Calculated properties

crystal & case & method & remark & result \\
\hline
inward diffusion of N at the Ru(0001) surface & the most weakly bound atom of an adsorbed layer of 5.2 N atoms/nm² (3 per cell), with the others left on the surface, from its most stable site up to 2.15 Å deep to that 2.15 to 4.3 Å deep & rev-vdW-DF2 + harmonic transition-state theory & not checked against measurements & log₁₀ rate constant (s⁻¹) at 200 °C -5.3; log₁₀ rate constant (s⁻¹) at 300 °C -2.1; log₁₀ rate constant (s⁻¹) at 400 °C 0.2 \\
inward diffusion of N at the Ir(100) surface & 1.7 N atoms/nm², from its most stable site on the surface to that up to 2.15 Å deep & BEEF-vdW + harmonic transition-state theory on rescaled rev-vdW-DF2 geometries and vibrations & the real surface reconstructs, unlike this one; rough, as the saddle is mainly a motion of other atoms & log₁₀ rate constant (s⁻¹) at 200 °C -12.8; log₁₀ rate constant (s⁻¹) at 300 °C -8.4; log₁₀ rate constant (s⁻¹) at 400 °C -5.3 \\
amorphous SiBCN with 8% H (modelled as Si28B24N54C8H10) & reaction B-C + NH3 → B-NH2 + H-C of one molecule with one B-C bond, at one 1.72 Å bond picked for a low transition state, with the attacked B bonded to 1 N and 2 C, and the leaving C to 4 B at angles of 87°, 109° and 119° to the bond & transition-state theory on r2SCAN+rVV10 & not checked against measurements; the glass is a bond-switching model; this glass's gap and easiest reactions may be those of defects; may be several orders of magnitude too high; no tunnelling or back reaction & lg k at 25 °C (rate constant k in s⁻¹, reactant molecule already beside the bond) -3.3; reaction rate per bond at 25 °C in equilibrium with a gas reservoir at 1 bar (log10 of the value in s⁻¹) -3.3 \\
gas-phase reaction CHF3 → CF2 + HF & - & transition-state theory on r2SCAN-D4//PBE0-D3(BJ) with Lindemann falloff & the same calculation in ωB97M-V missed its lab check on main-group rates & base-10 logarithm of the reaction rate constant in s⁻¹ at 300 °C in N$_2$ at 100 Pa -12.3 \\
outdiffusion of atomic hydrogen at the aluminum/rhodium-terminated RhAl(110) surface & the most weakly bound atom of an adsorbed layer of 10.6 H atoms/nm² (8 per cell), with the others left on the surface, from its most stable site up to 2.15 Å deep to that on the surface, no tunneling & BEEF-vdW + harmonic transition-state theory on rescaled rev-vdW-DF2 geometries and vibrations & not checked against measurements; rough, as the saddle is mainly a motion of other atoms & log₁₀ rate constant (s⁻¹) at 200 °C 13.0; log₁₀ rate constant (s⁻¹) at 300 °C 13.0; log₁₀ rate constant (s⁻¹) at 400 °C 13.1 \\
nitrogen ingress at the (111) face of molybdenum & 1.9 N atoms/nm², from the lowest-energy site within 2.15 Å below the surface to the lowest-energy site at a depth of 2.15–4.3 Å & RPBE + harmonic transition-state theory on rescaled rev-vdW-DF2 geometries and vibrations & - & log₁₀ rate constant (s⁻¹) at 200 °C 2.0; log₁₀ rate constant (s⁻¹) at 300 °C 3.9; log₁₀ rate constant (s⁻¹) at 400 °C 5.3 \\
non-crystalline SiCN hydrogenated to 39 at.% H (cell formula Si$_{36}$N$_{22}$C$_{28}$H$_{54}$) & reaction Si-H + HBr → Si-Br + H2 of one molecule with one Si-H bond, for a single site chosen for its low-energy transition state, bond length 1.5 Å, the Si under attack bound to 1 H, 1 N and 2 C and the departing H to 1 Si & transition-state theory on r2SCAN+rVV10 & not checked against measurements; the glass is a bond-switching model; may be several orders of magnitude too high; the highest of 2 saddles; no tunnelling or back reaction & lg k at 25 °C (rate constant k in s⁻¹, reactant molecule already beside the bond) 1.7; reaction rate per bond at 25 °C in equilibrium with a gas reservoir at 1 bar (log10 of the value in s⁻¹) 0.3 \\
the gas-phase reaction SiF3N(CH3)2 → CH3NCH2 + SiHF3 & - & transition-state theory on PBE0-D3(BJ) with Lindemann falloff & the same calculation in ωB97M-V missed its lab check on main-group rates & base-10 logarithm of the reaction rate constant in s⁻¹ at 300 °C in N$_2$ at 100 Pa -16.2 \\
diffusion of subsurface H toward the Si-terminated NiSi$_2$(111) surface & the most weakly bound atom of an adsorbed layer of 9.8 H atoms/nm² (5 per cell), with the others left on the surface, from its most stable site up to 2.58 Å deep to that on the surface, no tunneling & RPBE + harmonic transition-state theory on rescaled rev-vdW-DF2 geometries and vibrations & not checked against measurements & log₁₀ rate constant (s⁻¹) at 200 °C 9.7; log₁₀ rate constant (s⁻¹) at 300 °C 10.3; log₁₀ rate constant (s⁻¹) at 400 °C 10.7 \\
oxygen ingress at the (111) face of rhodium & 1.8 O atoms/nm², from the lowest-energy site within 2.15 Å below the surface to the lowest-energy site at a depth of 2.15–4.3 Å & BEEF-vdW + harmonic transition-state theory on rescaled rev-vdW-DF2 geometries and vibrations & - & log₁₀ rate constant (s⁻¹) at 200 °C -8.9; log₁₀ rate constant (s⁻¹) at 300 °C -5.0; log₁₀ rate constant (s⁻¹) at 400 °C -2.3 \\
organosilicate glass (SiCOH) with CH3/Si = 2/3 (Si$_{27}$C$_{18}$O$_{45}$H$_{54}$ model) & reaction Si-CH3 + HF → Si-F + CH4 of one molecule with one Si-CH3 bond, single typical site: bond length 1.83 Å, Si under attack with 3 O and 1 C neighbors, departing C with 3 H and 1 Si neighbors and angles to the bond of 110°, 110° and 113° & transition-state theory on r2SCAN+rVV10 & not checked against measurements; the glass is a bond-switching model; may be several orders of magnitude too high; no tunnelling or back reaction & lg k at 25 °C (rate constant k in s⁻¹, reactant molecule already beside the bond) -17.5; reaction rate per bond at 25 °C in equilibrium with a gas reservoir at 1 bar (log10 of the value in s⁻¹) -17.6 \\
gas-phase reaction SiH(CH3)3 → Si(CH3)2 + CH4 & - & transition-state theory on PBE0-D3(BJ) with Lindemann falloff & the same calculation in ωB97M-V missed its lab check on main-group rates & base-10 logarithm of the reaction rate constant in s⁻¹ at 300 °C in N$_2$ at 100 Pa -14.1 \\